DFT results

With r2SCAN, we obtain for orthorhombic rubidium potassium gold oxide (Rb2K5Au5O2) (Immm, no. 71) an average Bader volume per Rb atom of 26.9 Å³, an average Bader volume per K atom of 21.5 Å³, an average Bader volume per Au atom of 41.7 Å³ and an average Bader volume per O atom of 16.5 Å³.